Calculated properties

r²SCAN run on monoclinic SSe2Zn3 [Cc, #9] finished: r2SCAN electronic dielectric constant = 6.07
r²SCAN run on HfZr2N4 [Cmcm] finished: r2SCAN electronic dielectric constant = 11.10